Simulation summary

LiLaTi2O6 (I-42m), at 9 GPa | r2SCAN (remark: doubtful) | harmonic mean of the directional hole effective masses 2.677 m0
SnSiO4 (P2) | r2SCAN (remark: doubtful) | harmonic mean of the directional hole effective masses 5.001 m0